Calculated properties

Compound, Symmetry, Theory, Formation energy per atom [eV atom⁻¹]
orthorhombic AuCoInZr2, Cmmm, PBEsol, -0.56